Computed values

1. BaHg (Pm-3m): linear response in r²SCAN electron-phonon coupling constant 0.48
2. LaCo2SiB (I4mm): linear response in PBEsol electron-phonon coupling constant 0.27